Calculated properties

| Compound | Symmetry | System | Functional | Remark | Result |
|---|---|---|---|---|---|
| gas-phase ion-pair formation e⁻ + SiCl3(iPr-amd) → SiCl3⁻ + iPr-amd⁺ (rearranged) + e⁻ | - | iPr-amd: N,N'-diisopropylacetamidinato | ωB97M-V//ωB97X-D3(BJ) | not checked against measurements | thermodynamic threshold (T = 0 K) 6.85 eV |
| α-quartz SiO2 | P3221 | As-on-Si substitution neighboring an Al-on-Si substitution, net spin 0 μB at charge 0 and 1 μB at charge -1 | HISS | one charge is never the lowest (negative U) | mass-weighted atomic displacement between the relaxed 0 and -1 charge states 4.99 amu^½ Å; ΔR_max between charge states 0 and -1 0.58 Å |
| fluorinated (001) surface of monoclinic HfO2, 7.6 bridging F per nm², with 0.9 O per nm² subsequently replaced by 2 F each | - | recoil ejection of HfF from the surface, kick along the outward normal to the group HfF as a whole with ligands that it shared with its neighbours, which has 5 Hf-O, 1 Hf-F and 1 F-Hf bonds to the surface and whose Hf lies 2.23 Å below the highest atom, 1.06 nm² cell at 0 K | r²SCAN molecular dynamics | not checked against measurements; may be off, as the trajectory didn't conserve energy well; it passes close to another atom; a weaker kick sends it skimming sideways, and might free it in the end; the threshold for a recoil of one of its atoms alone could be quite different | threshold recoil energy at which the Hf leaves as HfF2O 25.8 eV |
| perovskite (CaTiO3)_8 cell with In occupying 1 and Ta occupying 1 of the Ti positions | - | lowest arrangement found, stress-free, space group P1, pseudocubic axes a ≤ b ≤ c, single domain at 0 K and fixed strain | r²SCAN+rVV10 with PBEsol's Born charges and ε∞ | this method missed its lab check; the cell is polar, so this may be a frozen ferroelectric's response; r2SCAN+rVV10 overestimates undoped CaTiO3's permittivity | minimum eigenvalue of the total (electronic + ionic) dielectric tensor 80.2; intermediate principal value of the static permittivity tensor 116; largest eigenvalue of the static dielectric tensor 174 |
| hydroxylated hexagonal La2O3(0001) (10.0 OH/nm²) | - | surface O atom (bonded to 2 H and 2 La; donating an H bond to Cl, donating an H bond to O; 0.2 Å above the adsorbate-free surface's top heavy atom) beside intact adsorbed HfCl4, coverage 0.83 per nm² | r²SCAN+rVV10 | one of several forms of this termination; the surface is metastable, as it has a lower form; a bond of the surface opens | smallest bond length d(O–H) 0.97 Å; largest bond length d(O–H) 1.03 Å; smallest bond length d(O–La) 2.55 Å; largest bond length d(O–La) 2.80 Å; H···O distance of the donated hydrogen bond 1.50 Å; H···Cl distance of the donated hydrogen bond 2.18 Å |
| hydrogenated amorphous silicon, with 10% H (modelled as H12Si108) | - | reaction Si-Si + CH3OH → Si-OCH3 + H-Si of one molecule with one Si-Si bond, at one 2.29 Å bond picked as typical, with the attacked Si bonded to 2 H and 2 Si, and the leaving Si to 4 Si at angles of 101°, 103° and 132° to the bond | r²SCAN+rVV10 | a learned potential made the glass; some cells of the glass have a lower form | change in zero-point energy on forming the prereaction complex from the gas-phase molecule and the empty glass 0.07 eV |
| amorphous In-Ga-Zn oxide (In:Ga:Zn = 1:3:6) | - | Zn atom (bonded to 4 O at 1.94 to 2.04 Å) (the lower in coupling of 2 such), defect-free, quenched sample 6 | DFT-r2SCAN | such values missed their lab check; a learned potential made the glass | ⁶⁷Zn NQCC (C_Q) -8.9 MHz; quadrupole asymmetry parameter η 0.72 |
| a bilayer of boron phosphide on WSSe (S-W-Se from the bottom) in AbA Ba stacking | - | sites lettered from the bottom, anions in capitals, strained to a common lattice | optB86b-vdW | not checked against measurements | valence band edge E_v relative to the vacuum above the top surface -5.177 eV; conduction-band minimum (CBM) measured from the upper-surface vacuum level -4.355 eV |
| Ruddlesden-Popper Sr5Ti4O13 with 1 Hf for Ti in 2 formula units | - | stress-free, space group P1, the ideal Ruddlesden-Popper cell's axes a ≤ b | DFT-PBEsol | not checked against measurements; functionals disagree on whether it's polar; includes local shifts around the defects | mean Ti polar displacement along the a axis 0.013 Å; mean polar off-centring of titanium along the b axis 0.013 Å; mean Ti polar displacement ⟨u_c⟩ 0.003 Å |
| splitting of Al(CH3)Cl* into co-products AlCl* and CH3* on the (0001) face of cobalt | - | - | RPBE//rev-vdW-DF2 | - | reaction barrier measured from the adsorbed reactant 0.45 eV |
| Pb-substituted InP (F-43m, 1.56% Pb occupancy on the In site, 3.1×10²⁰ cm⁻³) | - | periodic array of neutral dopants, at the undoped r2SCAN+rVV10 lattice, no spin-orbit coupling | LAK on r²SCAN geometries | not checked against measurements | theoretical mean in-gap impurity-band position ⟨E_IB⟩ − E_VBM (majority spin) 1.13 eV; theoretical lower edge of the majority-spin in-gap impurity band relative to the VBM 0.89 eV; theoretical upper edge of the majority-spin impurity band in the gap, measured from the valence band maximum 1.18 eV; occupation of the spin-up (majority) impurity band in the bandgap 99 %; weight of the majority-spin in-gap impurity states on the Pb site 28 %; proportion of the impurity-induced majority-spin gap states on the lead atom's nearest neighbours 50 % |
| the reaction Ti(CH3)Cl3* → Ti(CH3)Cl2* + Cl* on Al-terminated Al3Ti(110) precovered with 17.1 Al per nm² | - | 1.4 nm² cell | r²SCAN+rVV10//rev-vdW-DF2 | the same calculation in rev-vdW-DF2 missed its lab check on clean surfaces' barriers; DFT didn't follow the whole path | reaction barrier measured from the adsorbed reactant 0.09 eV; apparent activation energy relative to the gas-phase reactant -0.34 eV |
| p(2×2)-O on Ru(0001) at a quarter monolayer in hcp hollows | - | band of the umbrella of CH3 bonded to In (2 modes per cell) at the reacting site after the step InMe3 → InMe2* + Me*, 1.0 nm² cell | rev-vdW-DF2 | not checked against measurements; the product may have lower forms | infrared intensity I_⊥ (per cell, field perpendicular to the surface plane) 0.0 km/mol |
| S-decorated O vacancy near the interface of amorphous Al2O3 on amorphous In3GaZn2O8 | - | 0.4 Å into the amorphous Al2O3 from interface 1 | HISS | one site in one model; a lower structure may be missing; the passivant doesn't stay bonded at the defect; its depth differs with its charge; not checked against measurements | dissociation energy for release of a free S atom, E_F = E_VBM of a-In3GaZn2O8 8.65 eV; E_b(S) at E_F = midgap of a-In3GaZn2O8 (vs. free S atom, E_b > 0 means bound) 2.27 eV |
| Mg_4 cluster on the clean GaN(10-10) surface | - | lowest form found, unreacted with the surface | HSE06+D3(BJ)//r²SCAN+rVV10 | the same calculation in r2SCAN+rVV10 missed its lab check; the intact adatom is only metastable | average adatom–adatom binding energy per atom of the cluster, isolated-adatom reference (positive = attractive) 0.08 eV |
| ordered Mg0.125Zn0.875Se | F-43m | Sn-on-Zn substitution, an ordered alloy, on the 4b site with 4 Se neighbours at a mean 2.47 Å, with the pure elements as reservoirs | rev-vdW-DF2 with HSE06 band edges | not checked against measurements | formation energy with the Fermi level at midgap 1.72 eV; q minimizing the formation energy E_f(q) at E_F = E_g/2 above the VBM 1 e |
| HfSiO4 | I41/amd | H interstitial defect neighboring an Y-on-Hf substitution, charge -1, spin 1/2, about C1 symmetry, nucleus: O with 1 Si at 1.63 Å, 1 Hf at 2.09 Å and 1 Y at 2.41 Å, 1.9 Å from the atom with the most spin | DD-PBE0 on HSE06 geometries | this charge is never the stable one | Fermi contact hyperfine coupling a_iso of ¹⁷O -60.1 MHz; uniaxial hyperfine constant b of the oxygen-17 nucleus (A∥ = a + 2b) -24.0 MHz; ¹⁷O NQCC -3.27 MHz; local spin population from Voronoi analysis 0.135 electrons |
| amorphous InGaZnO4 (cooled at 3 K/ps) | - | O atom (bonded to 2 In, 1 Ga and 1 Zn at 1.92 to 2.18 Å), defect-free, quenched sample 6 | HSE06 on r²SCAN geometries | such values missed their lab check; a learned potential made the glass | ¹⁷O quadrupolar coupling constant C_Q 1.92 MHz |
| cleavage of the Ga–Sb bond by aqueous OH⁻ in the GaCl2(H2O)-SbH2 cluster model of GaSb | - | 3 further explicit waters, etchant at 1 mol/L, hydrolysis | LC-ωPBE-D3(BJ)/SMD//B3LYP-D4 | this method missed its lab check; the metal has fewer neighbors than in many solids, so may react far more easily than its film; the metal may hold too few waters; ωB97M-V's barriers on metals are below measured ones | Δ‡G at 25 °C (greatest increase from the reactants or any preceding local minimum) 103.8 kJ/mol; log10(k_Eyring/s⁻¹) per bond at 25 °C with 1 mol/L etchant -5.4 |
| Ni | Fm-3m | isolated [100] wire in vacuum, 0.59 nm in diameter,, 9 atoms per repeat | DFT-PBEsol | - | fraction of bulk bonds broken in the ideal cut (bond cutoff 2.94 Å) 41 %; share of atoms with fewer nearest neighbours than in the bulk (ideal cut) 89 % |
| C2H6/θ-TaN(0001), bare Ta termination | - | coverage 1.12 per nm², intact | r²SCAN+rVV10 | the surface is metastable, as it has a lower form | surface deformation energy 0.06 eV; deformation energy of the adsorbate 0.04 eV; interaction energy of the deformed adsorbate and surface -0.38 eV; ΔE_c,nl on adsorption (nonlocal dispersion term) -0.24 eV |
| 3-atom Nb cluster adsorbed on H-passivated Si(100)-2×1, one H bonded to every dimer atom | - | lowest form found, including any reaction with the surface | rev-vdW-DF2 | the same calculation in r2SCAN+rVV10 missed its lab check; an atom lies within the surface; it reacts with the surface, and a lower structure may well be missing | E/atom above the bulk metal 1.49 eV |
| Si(001) with an overlayer of Si3N4 | - | Si atom (bonded to 1 H at 1.43 Å and 3 N at 1.71 to 1.76 Å; bonded to the added H; 3.6 Å into the amorphous Si3N4 from the interface) at interstitial H (charge -1; 4.6 Å into the amorphous Si3N4 from the interface) in a stack | HSE06 ΔSCF | atoms' shifts narrowly missed their lab check; one small model of the interface; the frozen core made Si's shifts 12% too large in test molecules; includes this model's interface dipole | Si 2p binding energy shift with respect to the average in the interior of defect-free silicon 1.09 eV |
| amorphous ZnSnO3 | - | reaction Zn-O + H2 → Zn-H + H-O of one molecule with one Zn-O bond, at one 2.06 Å bond picked as typical, with the attacked Zn bonded to 5 O, and the leaving O to 2 Sn and 2 Zn at angles of 104°, 109° and 110° to the bond | r²SCAN on r²SCAN+rVV10 geometries | the same calculation in r2SCAN+rVV10 missed its lab check on reaction energies; a learned potential made the glass; the search is unsure in glasses with a metal; reducing the cations instead may be far more favourable; the attacked bond doesn't fully break | reaction energy relative to the gas-phase molecule and the pristine glass (negative = exothermic) 1.47 eV |